First-principles data

crystal & case & functional & remark & Fermi contact hyperfine coupling of ²⁰⁹Bi [MHz] & b for ²⁰⁹Bi (A∥ = a + 2b) [MHz] \\
\hline
elemental silicon (Si) & substitutional Bi, charge 0, spin 1/2, about Td symmetry, nucleus: Bi with 4 Si at 2.63 Å, part of the defect, 2.63 Å from the atom with the most spin & DD-PBE0 on HSE06 geometries & the cell is far too small for this state; the isotropic part lacks core polarization & 3019 & 0.00 \\